[r²SCAN with HSE06 band edges] Cd2K3O6Sb (C2/m, No. 12), Mn_Sb: emission FWHM at 300 K for electron capture in charge state 0 = 0.45 eV